Calculated properties

Ir(111) slab with a p(2×2) array of O adatoms in threefold fcc positions (¼ monolayer), surface Ir atom (bonded to 9 Ir, and to I of the adsorbate; 1.2 Å below the adsorbate-free surface's top heavy atom; one of 4 alike) beside reacted HfI4 (split into HfI3 (on Ir and O) and I (on Ir)), surface coverage 0.98 nm⁻² by r2SCAN ΔSCF on r2SCAN+rVV10 geometries (remark: its lab check passed, but had no case like this; other products may be lower) → Ir 4f7/2 core-level binding energy (CLBE, Fermi-level reference, aligned to one measured peak) 60.45 eV, ΔEB(Ir 4f7/2) relative to the substrate line -0.36 eV, Ir 4f7/2 initial-state shift vs. the substrate line -0.48 eV, core-hole screening contribution to the Ir 4f7/2 BE shift relative to the substrate signal 0.12 eV